[HSE06] AuNSr₆ (No. 12), V_N (q = 0), 32 atoms per supercell, pure elements as reference (remark: doubtful: it includes the strain energy of another functional's geometry): formation energy = 1.2 eV
[r2SCAN] Cu₅Pt₂Zn (No. 55), Zn_Cu (q = 0) (site 3 of 3), supercell of 32 atoms: mean outward shift of the defect site's first shell of neighbours = 0.013 Å, largest shift of a host atom = 0.050 Å
[HSE06] S₂Sc₅(110) (No. 15), 11.0-Å-thick slab: work function = 3.2 eV
[LDA] PtS₄Ti (No. 164): density of states within about 0.4 eV of the Fermi level = 0.247 states/eV per atom
[SOGGA11] CaMnRuP2 (F222): density of states within about 0.4 eV of the Fermi level = 0.720 states/eV per atom, spin polarisation near the Fermi level = -20.89 %, largest spin moment on one atom = 0.591 μB
[HISS] Ca₂CuFeO₃S (No. 129): net magnetic moment = 0.6 μB per atom
[r2SCAN+rVV10] CoV₁₀(100) (No. 12), 10.4-Å-thick slab: work function = 3.7 eV
[r2SCAN] AsCs₂Cu (No. 63): bulk modulus = 18 GPa
[r2SCAN] BeS₄Zn₃ (No. 215), Cd_Zn, 1 in every 12 substituted: substitution energy = 0.6 eV
[EAM (force field)] PdAg3 (Pmmn): volume = 16 Å³ per atom
[r2SCAN] YRhPt (C2/m): density of states within about 0.4 eV of the Fermi level = 0.702 states/eV per atom
[LDA] AgCuLaY, (110) slab, ~8 Å thick: work function = 3.4 eV
[HSE06] Sc2ZrNiAu2Al3 (Amm2), (010) surface, 18.7 Å film: work function = 3.8 eV
[r2SCAN] AuNb₂Ru₂ (No. 127): lattice constant a = 7.355 Å, lattice constant c = 3.046 Å
[r2SCAN] InPd₂RhSc₄ (No. 166), Li_Pd, 1 in every 8 substituted: lattice constant a = 4.737 Å, lattice constant c = 23.18 Å, mean distance from the doped site to its 14 nearest neighbours = 3.112 Å, change in volume per atom = 0.540 %
[HSE06] FeNi₂, (001) slab, ~9 Å thick: calculated band gap = 0.0 eV